PBE predicts that CuFe (P6̄m2) has a volume of 12.0 Å³/atom.

PBEsol gives Ca₂Cd₆SiGe (P4mm) (-0.8% uniaxial strain along [001]) a volume of 22.9 Å³/atom.